DFT results

1. monoclinic Ag2GaAl (C2/c): r²SCAN shortest Ag–Al bond length 2.75 Å, shortest Ag–Ga bond length 2.77 Å